Ba5IrBi2 (Pnma) was studied in r2SCAN+rVV10, where its density of electronic states at ε_F equals 0.20 per eV per atom.
Within r²SCAN, AgGa5 (P4/mmm) is found to have a density of electronic states at ε_F of 0.37 per eV per atom.
Nb3Mo (Fm-3m) was studied in r²SCAN, where its density of electronic states at ε_F equals 1.08 per eV per atom.
NiRhGa2 (P4/mmm) was studied in r²SCAN, where its density of electronic states at ε_F equals 0.48 per eV per atom.
Within r²SCAN, Pt3ZnSi5 (C2/c) is found to have a density of electronic states at ε_F of 0.23 per eV per atom.
Nb6RhIr (Pm-3) was studied in r²SCAN, where its density of electronic states at ε_F equals 0.55 per eV per atom.
Rb3Ag2Br7 (I4/mmm) was studied in r2SCAN+rVV10, where its density of electronic states at ε_F equals 0.18 per eV per atom.
Th2RuIr3Si4 (P-4m2) was studied in r²SCAN, where its density of electronic states at ε_F equals 0.42 per eV per atom.
Within r²SCAN, Sc3ZrCu4 (P4/mmm) is found to have a density of electronic states at ε_F of 0.63 per eV per atom.
Within r²SCAN, TaO2 (I41/amd) is found to have a density of electronic states at ε_F of 0.21 per eV per atom.
BaYAu2Sb2 (P-3m1) was studied in r2SCAN+rVV10, where its density of electronic states at ε_F equals 0.48 per eV per atom.
Cu2Au3Al2 (C2/m) was studied in r²SCAN, where its density of electronic states at ε_F equals 0.27 per eV per atom.